{"compound": "Mo(NH)Cl4 on Mo/N-terminated β-Mo2N(001)", "method": "rev-vdW-DF2", "remark": "this method missed its lab check; some starts fell apart, so it may be short-lived", "formation energy (reference phases: Mo(s), HCl(g), NH3(g), H2(g)) [eV]": -6.72}
{"compound": "the reaction CH3OH* → CH2OH* + H* on Mo(110) precovered with 2.3 (Cp) per nm²", "system": "1.75 nm² cell", "method": "RPBE//rev-vdW-DF2", "remark": "not checked against measurements", "reaction energy at infinite separation of the adsorbed species [eV]": -0.16}
{"compound": "a free-standing (001) film of 6 cation layers cut from monoclinic (P21/c) HfO2", "system": "2×1 cell, bare, doped with 2 Al for Hf and 1 O vacancy per 53 Å² cell, dopants in the middle layers", "method": "one-shot HSE06 on r²SCAN+rVV10 orbitals and geometries", "remark": "not checked against measurements; the k-mesh can miss a band edge", "ionization energy of the surface with the higher vacuum level [eV]": 8.19, "ionisation potential referenced to the lower of the two faces' vacuum levels [eV]": 7.97, "electron affinity χ on the side with the higher vacuum level [eV]": 2.97, "electron affinity χ at the face with the lower vacuum level [eV]": 2.76, "calculated electronic band gap (counting any surface states) [eV]": 5.22}
{"compound": "(111)-oriented BaF2 surface", "system": "reaction Ba* + 2 F* → Ba vacancy + BaF2(g) at a top Ba atom (originally bonded to 7 F), 1.48 nm² cell", "method": "rev-vdW-DF2//r²SCAN+rVV10", "remark": "not checked against measurements", "E_des of the etch product [eV]": 5.50}
{"compound": "clean TiN(100)", "system": "tricarbonyl(2,3-dimethylbutadiene)ruthenium adsorbed on a full inhibitor layer of ethanol (bound by EtOH → C2H5O* + ½ H2; 6.7 per nm²), less one molecule per cell,, 1.78 nm² cell, gas at 10 Pa", "method": "transition-state theory on rev-vdW-DF2//r²SCAN+rVV10", "remark": "not checked against measurements; its electronic state is in doubt; with estimated vibrations", "lg θ_eq for molecular adsorption at 250 °C, with no reactions considered": -10.5}
{"compound": "melt-quenched amorphous InGaZnO4 (quench rate 270 K/ps)", "system": "O atom (bonded to 1 In and 2 Ga at 1.83 to 2.18 Å), defect-free, quenched sample 4", "method": "r²SCAN", "remark": "such values missed their lab check; a learned potential made the glass", "¹⁷O quadrupole coupling constant (C_Q) [MHz]": 4.63, "asymmetry η_Q of the quadrupole coupling tensor": 0.82}
{"compound": "1,2,4-triazole adsorbed on amorphous SiO2 with 2.1 OSiMe3 and 2.1 OH per nm²", "system": "coverage 0.69 per nm², intact", "method": "rev-vdW-DF2//r²SCAN+rVV10", "remark": "not checked against measurements; distant slab atoms move, so it may depend on the cell's size; one small patch, and a learned potential made the glass; the surface is metastable, as it has a lower form", "adsorption energy E_ads (negative = exothermic) [eV]": -0.74}
{"compound": "fluorinated monoclinic HfO2(001), with 7.6 bridging F per nm²", "system": "etch step *HfF2 + *O + HF(g) + HF(g) → *HfF2-F + *O-H + HF(g) (HF splitting its H-F bond over HfF2 and O, with a second HF as the proton's relay), 1.06 nm² cell", "method": "rev-vdW-DF2//r²SCAN+rVV10", "remark": "not checked against measurements; no saddle was found; the barrier from the intact adsorbed state is unknown; the surface is metastable, as it has a lower form", "E_a,overall (largest rise from any state to a later one, incl. desorption) [eV]": 0.56}
{"compound": "Ru(0001) (clean surface)", "system": "surface Ru atom (bonded to H and 9 Ru; level with the adsorbate-free surface's top heavy atom; one of 3 alike) beside the adsorbed product of the step aniline → NHPh* + H* (aniline dissociates at a bond to H), coverage 0.99 per nm²", "method": "RPBE ΔSCF on r²SCAN+rVV10 geometries", "remark": "its lab check passed, but had no case like this; the product may have lower forms", "Ru 3d5/2 binding energy (referenced to the Fermi level, calibrated to one measured line) [eV]": 279.69, "Ru 3d5/2 CLS relative to the substrate component [eV]": -0.30}
{"compound": "the gas-phase ligand exchange Rh(C2H4)2Cp + Al(CH3)3 → Rh(C2H4)2(CH3) + Al(CH3)2Cp", "method": "ωB97X-D3(BJ)", "ΔS_TS (298 K, 1 bar, singlet, step 1 of 2, vs. separated reactants) [J/(mol K)]": -215.6, "zero-point part of the activation enthalpy with respect to the separated reactants in step 1 of the 2-step singlet mechanism [kJ mol⁻¹]": 7.0}
{"compound": "TiSi2 (titanium disilicide)", "space_group": "Fddd", "system": "N(i) defect, most stable site, N next to 2 Si and 1 Ti, N taken from NH3 with release of H2", "method": "r²SCAN", "remark": "not checked against measurements", "solution energy without ZPE correction [eV]": 1.56, "ZPE-corrected solution energy [eV]": 1.15}
{"compound": "Ge–Si bond cleavage in Ge(SiH3)(OH)2-SiH3 (SiGe cluster model) by HF with acetic acid in aqueous solution", "system": "3 further explicit waters, etchant at 1 mol/L, its parts already together, an alternative to the lowest path found, associative path", "method": "LC-ωPBE-D3(BJ)/SMD//B3LYP-D4", "remark": "this method missed its lab check; rough, as a constrained structure stands in for a saddle; ωB97M-V's barriers for Ge and SiGe are far above those from measured etch rates", "effective activation Gibbs energy at 25 °C (maximum rise above the lowest preceding minimum, reactants included) [kJ mol⁻¹]": 158.5}
{"compound": "clean Si(111)-2×2 with adatoms", "system": "reaction SiH3CH3(g) → SiH3* + CH3* (dissociative adsorption; SiH3 goes to the Si rest atom and CH3 to the Si adatom) at an adatom and the nearest rest atom (bare Si and bare Si), 1.54 nm² cell", "method": "transition-state theory on RPBE//r²SCAN+rVV10", "remark": "r2SCAN+rVV10 missed its lab check on barriers", "log10(r/s⁻¹) per free site from the gas at 1 Torr and 400 °C": -9.4, "log10(r/s⁻¹) per free site from the gas at 1 Torr and 600 °C": -6.9, "log10(r/s⁻¹) per free site from the gas at 1 Torr and 800 °C": -5.2, "log10(r/s⁻¹) per free site from the gas at 1 Torr and 1000 °C": -4.1}
{"compound": "Y/Ta co-doped tetragonal ZrO2 (P42/nmc) with 3.12% Y and 3.12% Ta on the cation sites", "system": "stress-free, one quasi-random Zr30YTaO64 cell", "method": "HSE06 on r²SCAN+rVV10 geometries", "remark": "the same calculation in r2SCAN+rVV10 missed its lab check", "E − E_Pca2_1 [meV per formula unit]": 29.1}
{"compound": "amorphous In-Ga-Zn oxide (In:Ga:Zn = 10:1:1)", "system": "O atom (neighbours Ga at 1.90 Å (which has 4 O), In at 2.09 Å (5 O), In at 2.29 Å (6 O), In at 2.29 Å (4 O); 2.69 Å from the defect) at an O vacancy (charge 0; the missing O was bonded to 3 In; nearest metals In at 2.0 Å, In at 2.1 Å, In at 2.3 Å, In at 2.9 Å and Zn at 3.2 Å)", "method": "LAK with a full core hole on r²SCAN geometries", "remark": "such values missed their lab check; a learned potential made the glass; it may ionize in a larger cell", "change in oxygen K-edge X-ray absorption onset energy from that of the same atom without the defect [eV]": -0.75, "shift in the center of gravity of the O K-edge absorption relative to the same atom without the defect [eV]": -0.24}
{"compound": "fluorinated α-phase Al2O3(0001) with 15.3 F per square nanometre", "system": "reaction Al(acnac)2* + F* → Al vacancy + AlF(acnac)2(g) (acnac = 4-iminopent-2-en-2-olate) at a top Al atom (originally bonded to 3 O and 3 F), 1.37 nm² cell", "method": "rev-vdW-DF2//r²SCAN+rVV10", "remark": "not checked against measurements; a state may be metastable; crowded by its periodic images", "E_des of the etch product [eV]": 1.99}
{"compound": "regular O atom (as a self-trapping site) near the interface of amorphous HfO2 on amorphous In3GaZn2O8", "system": "6.2 Å into the amorphous HfO2 from interface 2, at a site bonded to 2 Hf", "method": "HSE06", "remark": "one site in one model", "net magnetic moment (spin only) in charge state +1 [Bohr magnetons]": 1, "largest Hirshfeld-projected spin on any one atom, an O atom, charge state +1 [Bohr magnetons]": 0.59}
{"compound": "the gas-phase dissociative electron attachment e⁻ + C2F3Br → CFBr + CF2⁻", "system": "parent molecule: bromotrifluoroethylene", "method": "r²SCAN-D4//ωB97X-D3(BJ)", "remark": "not checked against measurements", "thermochemical reaction threshold ΔE(0 K) [eV]": 3.30}
{"compound": "3C-carborundum", "space_group": "F-43m", "system": "O(C) defect, charge +1, 1 unpaired electron, no free-carrier scattering, 1e20 defects/cm³", "method": "PBEsol (partly with r²SCAN force constants) + T-matrix and Boltzmann transport", "remark": "the same calculation in r2SCAN missed its lab check on dopants that give free carriers; the defect's scattering is probably a little low; leaves out scattering by the defect's spin or reorientation", "κ_lat(200 K) [W/(m K)]": 382, "κ_lat(400 K) [W/(m K)]": 197, "κ_lat(600 K) [W/(m K)]": 135}
{"compound": "amorphous Si3N4 with 4.3 NH2 and 4.3 NH per 100 Å² of surface", "system": "reaction [C6H4N3]* + Mo(CO)6 → [C6H4N3]Mo(CO)5* + CO at a full inhibitor layer of benzotriazole (bound by benzotriazole + NH2* → C6H4N3* + NH3; 3.4 per nm²), less one molecule per cell,, 1.16 nm² cell", "method": "rev-vdW-DF2//r²SCAN+rVV10", "remark": "not checked against measurements; its edge-sharing tetrahedra may be unusually reactive; one patch of a glass that a learned potential made; the slab has a lower form", "final-state energy with products adsorbed, relative to reactants at infinite separation [eV]": 0.54}
{"compound": "a free-standing (010) film of 6 cation layers cut from polar orthorhombic (Pca21) Hf0.5Zr0.5O2", "system": "polar axis c, Hf and Zr in alternate planes, with 2 HCl taken up on each face per 27 Å² cell", "method": "PBEsol on r²SCAN+rVV10 geometries", "remark": "not checked against measurements", "γ_surf (mean of both faces, relative to the crystal and free HCl at 0 K) [J/m²]": -0.29, "energy with respect to the bulk monoclinic (P21/c) phase and isolated HCl at 0 K [meV per cation]": -25.0, "E(parent bulk) − E(monoclinic P21/c bulk) [meV per cation]": 55.2, "ΔE_ads per HCl vs. the bare slab (exothermic if negative) [eV]": -1.737}
{"compound": "Al(EtCp)I2 adsorbed on Al/Co-terminated CoAl(110)", "method": "RPBE//rev-vdW-DF2", "remark": "the same calculation in rev-vdW-DF2 missed its lab check on binding energies; a bond is so stretched that an adsorbate may be little more than its pieces; some starts fell apart, so it may be short-lived", "Gibbs free energy change on adsorption (harmonic) at 200 °C and 10 Pa [eV]": -0.19, "Gibbs free energy change on adsorption (harmonic) at 300 °C and 10 Pa [eV]": 0.13, "Gibbs free energy change on adsorption (harmonic) at 400 °C and 10 Pa [eV]": 0.45}
{"compound": "the reaction Rh(chd)* → Rh(cyclo[CH2CHCHCHCHCH])* + H* on Rh(111)", "system": "chd: 1,3-cyclohexadiene", "method": "optB88-vdW//rev-vdW-DF2", "remark": "this method puts whole depositions too far uphill", "reaction energy at infinite separation of the adsorbed species [eV]": -0.33}
{"compound": "Nd-doped tetragonal (P42/nmc) ZrO2 with Nd on 6.25% of cation sites and compensating vacancies on 1.56% of O sites", "system": "clamped to the polar phase's (001) plane at +2% biaxial strain, in its own lowest orientation, one quasi-random Zr30Nd2O63 cell", "method": "HSE06 on r²SCAN+rVV10 geometries", "remark": "not checked against measurements; the tetragonal cell is distorted, and is tetragonal only on average; 4f levels left out", "calculated electronic band gap (counting any defect levels) [eV]": 5.37}
{"compound": "the reaction CH3CH2CH2CH* → CH3CH2CH2C* + H* on Ir(211)", "method": "r²SCAN+rVV10//rev-vdW-DF2", "remark": "not checked against measurements", "reaction energy at infinite separation of the adsorbed species [eV]": -0.71}
{"compound": "O⁻ + GaCl⁺ ion-pair channel of gas-phase GaOCl under electron impact", "method": "r²SCAN-D4//ωB97X-D3(BJ)", "remark": "not checked against measurements", "thermochemical reaction threshold ΔE(0 K) [eV]": 11.59}
{"compound": "gas-phase dissociative ionization e⁻ + SnH3(NHMe) → SnH3⁺ + NHMe + 2 e⁻", "method": "CCSD(T)//ωB97X-D3(BJ)", "remark": "not checked against measurements", "thermochemical reaction threshold ΔE(0 K) [eV]": 10.48}
{"compound": "gas-phase reaction SnCl3(OEt) → SnCl3(OH) + C2H4", "method": "PBE0-D3(BJ)", "magnitude of the imaginary vibrational frequency at the first-order saddle point [cm^-1]": 1667, "d_TS(C-H), breaking bond [Å]": 1.341, "d_TS(O-C), breaking bond [Å]": 1.958, "interatomic distance between oxygen and hydrogen in the transition state, for the bond that forms [Å]": 1.297}
{"compound": "Bi single atom + 2 V_Se (adjacent, both top layer) in free-standing 1H-WSe2 monolayer", "system": "at the transition state for passing through", "method": "r²SCAN+rVV10", "z coordinate relative to the sheet's mid-plane [Å]": -1.57, "Bader partial charge of bismuth [e]": 0.55, "Bi magnetic moment (Hirshfeld) [Bohr magnetons]": 0.12, "net magnetic moment (spin) [Bohr magnetons]": 1, "shortest Bi–Se interatomic distance [Å]": 2.58, "shortest Bi–W interatomic distance [Å]": 2.69}
{"compound": "gaseous ZnMeCl", "system": "name: chloro(methyl)zinc", "method": "ωB97M-V without VV10//ωB97X-D3(BJ)", "remark": "not checked against measurements", "mean static electronic polarizability volume α′ [Å3]": 7.78}
{"compound": "β-ZrF4(100) slab with one ZrF4 unit added", "system": "reaction Zr* + 4 F* + Hhfac(g) → ZrF3(hfac)(g) + HF(g) at the added Zr atom (originally bonded to 6 F), 1.54 nm² cell", "method": "rev-vdW-DF2//r²SCAN+rVV10", "remark": "r2SCAN+rVV10 missed its lab check on which materials etch", "overall energy of reaction per atom etched [eV]": 1.36}
{"compound": "zinc-blende indium monoarsenide", "system": "F(As) defect, charge +2, F relaxed off the site", "method": "PBEsol", "remark": "the host's gap nearly or wholly closes in this functional; rough, as a distortion around the defect is nearly unstable", "F–In bond-stretching force constant k (2 closest In among the neighbours of F and of its original site) [eV/Å²]": 3.0, "F–In stretching force constant for the 3rd to 4th nearest In among the neighbors of F and of its initial site [eV/Å²]": -0.3}